Compound & Theory & Differential E$_{ads}$(O) at final coverage [eV] & Integral adsorption energy per O atom [eV] \\
\hline
oxygen adsorbed on a single atomic layer of platinum on iridium (111) after a dose of 1000 langmuir of O$_{2}$ at 450 kelvin & the mean of r2SCAN and BEEF-vdW & -0.64 & -0.57 \\